Calculated properties

At the r²SCAN level, NbPdAu2 (Pmmn) shows a volume of 16.7 Å³ per atom.

At the r2SCAN, from the Fermi surface level, Pb2Ta3S6 (R3m) shows a mean plasma frequency of 4.14 eV.

At the r2SCAN+rVV10 level, ZrTi2S6 (C2/m) shows a lowest optical vibration of 70 cm⁻¹ and a highest vibration at Γ, with the longitudinal shift of 384 cm⁻¹.

Experiment gives LiNbO3 (R3c) a band gap of 4.0 eV (approximate). According to PBE0, ferroelectric lithium niobate has a calculated band gap of 5.90 eV.

Experiment gives Fe2C (ε) a saturation moment per atom of 1.15 μB. At the r²SCAN level, eta carbide (Fe2C) (remark: the magnetic order is undecided) shows a largest atomic moment of 1.94 μB, a magnetisation of 1.58 T, a size of the spin polarisation at Fermi level of 67 % and a lead of parallel spins over the best other order of 3 meV per magnetic atom.

According to phonons alone in PBEsol, at 300 K, Pt2Si (I4/mmm) has a mean free path of electrons at 300 K of 36.1 nm.

At the HSE level, Rb2TiOCl4 (P4mm) shows a calculated least direct gap of 4.62 eV.

According to r2SCAN+rVV10, Sr3Hg8Tl3Te2 (R-3m) has a volume of 29.5 Å³ per atom.

At the r²SCAN level, KGaSnO4 (P21/m) shows a net moment of 0.00 μB per atom.

At the DD-r2SCANH with spin-orbit coupling level, TlHF2 (I4/mcm) shows an excess of the least direct gap over the band gap by DD-r2SCANH of 0.10 eV.

At the HSE level, Ba2CaF6 (P-3m1) shows a calculated least direct gap of 8.56 eV.

According to HSE, AuSeBr (P21/c) has a calculated least direct gap of 1.58 eV.

According to GGA-PBEsol, SrLa4Ti4O15 (P-3c1) has an energy of formation of -3.39 eV per atom.

According to r2SCAN+rVV10, ordered In0.5Ga0.5S (P-1) has an energy of formation of -0.69 eV per atom.

At the r2SCAN+rVV10 level, Cs2Sn2BrCl5 (P21/c) shows a calculated band gap of 2.85 eV.

At the r²SCAN level, CuMg2TaO5 (Cm) shows a net moment of 0.00 μB per atom.